{"compound": "Sr₃Ag₂S₄", "space_group": "R3̄m", "method": "DD-r2SCANH with spin-orbit coupling", "energy by which the lowest direct gap exceeds the band gap with the DD-r2SCANH functional [eV]": 0.00}
{"compound": "Li₆Zn₆SbO₄(AsO₄)₅", "space_group": "P1", "method": "DD-r2SCANH with spin-orbit coupling", "energy by which the lowest direct gap exceeds the band gap with the DD-r2SCANH functional [eV]": 0.00}
{"compound": "CuAu-ordered GaAlAs2", "space_group": "P-4m2", "method": "DD-r2SCANH with spin-orbit coupling", "energy by which the lowest direct gap exceeds the band gap with the DD-r2SCANH functional [eV]": 0.09}
{"compound": "MgBeSn₂As₄", "space_group": "I4̄", "method": "DD-r2SCANH with spin-orbit coupling", "energy by which the lowest direct gap exceeds the band gap with the DD-r2SCANH functional [eV]": 0.00}
{"compound": "CaYGaGeO₆", "space_group": "Pc", "method": "DD-r2SCANH with spin-orbit coupling", "energy by which the lowest direct gap exceeds the band gap with the DD-r2SCANH functional [eV]": 0.13}
{"compound": "HgBeSe₂", "space_group": "I4̄2d", "method": "DD-r2SCANH with spin-orbit coupling", "energy by which the lowest direct gap exceeds the band gap with the DD-r2SCANH functional [eV]": 0.00}
{"compound": "Zr₂O₃(TeO₃)", "space_group": "P2₁", "method": "DD-r2SCANH with spin-orbit coupling", "energy by which the lowest direct gap exceeds the band gap with the DD-r2SCANH functional [eV]": 0.17}
{"compound": "Zn₂Be₂Se₃S", "space_group": "Pmn2₁", "method": "DD-r2SCANH with spin-orbit coupling", "energy by which the lowest direct gap exceeds the band gap with the DD-r2SCANH functional [eV]": 0.06}
{"compound": "Cs₂PdI₄", "space_group": "P4/mmm", "method": "DD-r2SCANH with spin-orbit coupling", "energy by which the lowest direct gap exceeds the band gap with the DD-r2SCANH functional [eV]": 0.34}
{"compound": "GeSi₂O₆", "space_group": "C2/c", "method": "DD-r2SCANH with spin-orbit coupling", "energy by which the lowest direct gap exceeds the band gap with the DD-r2SCANH functional [eV]": 0.21}
{"compound": "ZnGa4As4Te", "space_group": "I-4", "method": "DD-r2SCANH with spin-orbit coupling", "energy by which the lowest direct gap exceeds the band gap with the DD-r2SCANH functional [eV]": 0.00}
{"compound": "GeSiSe₃", "space_group": "C2/m", "method": "DD-r2SCANH with spin-orbit coupling", "energy by which the lowest direct gap exceeds the band gap with the DD-r2SCANH functional [eV]": 0.03}